Computed values

According to DFT (LDA), Al6P5As (space group Pm) has a calculated largest eigenvalue gap in the neighborhood of the Fermi level of 1.266 eV and a calculated highest occupied to lowest unoccupied eigenvalue gap of 1.266 eV.
According to DFT (PBEsol), a (101)-oriented slab of LiMgN (≈12 Å thick, Li → Ag substitution at the outermost Li sites) has a mean nearest-neighbour (NN) spacing of 2.108 Å, a thickness t measured between outermost atomic centres of 10.76 Å and a distance from a substituted site to the nearest host atom in the film of 2.271 Å.
At the HSE06@PBE level, a nanosheet of In2SSe (space group P-3m1, trigonal) (2L) shows a calculated bandgap energy of 1.9 eV.
At the PW91 level, Al3B2GaP6 (space group Pm, monoclinic) (remark: doubtful: it includes the strain energy of another functional's geometry) shows a formation enthalpy of -0.3 eV per atom.